We ran DFT (r2SCAN) on ZrNiGa in P-62m and found that its net spin moment is 0.00 Bohr magnetons per atom.